Tl2O [P-3m1], carriers: holes
functional: full matrix elements in PBEsol, on HSE06's bands
hole mobility μh (full matrix elements): 84 cm² V⁻¹ s⁻¹

GeSiC2 [P3m1], carriers: holes
functional: full matrix elements in PBEsol, on HSE06's bands
hole mobility μh (full matrix elements): 220 cm² V⁻¹ s⁻¹

rhombohedral Al4C3
functional: full matrix elements in PBEsol, on HSE06's bands
hole mobility μh (full matrix elements): 21 cm² V⁻¹ s⁻¹

chalcopyrite CuBSe2 [I-42d, No. 122], carriers: holes
functional: full matrix elements in PBEsol, on HSE06's bands
hole mobility μh (full matrix elements): 790 cm² V⁻¹ s⁻¹